Calculated properties

[rev-vdW-DF2] conversion of surface-bound cyclo[CCH(O)CHCHCHCH] to cyclo[CCCH(O)CHCHCH] by O adatoms, with OH* as co-product, on Ru(10-11) (remark: not checked against measurements): ΔE of reaction with adsorbates at infinite separation = 0.55 eV
[rev-vdW-DF2] reaction Mo(acac)* + O* → Mo* + CH3C(O)2CHC(CH3)O* on Mo(321), acac: acetylacetonate (remark: this method puts whole depositions too far uphill): ΔE of reaction with adsorbates at infinite separation = 1.27 eV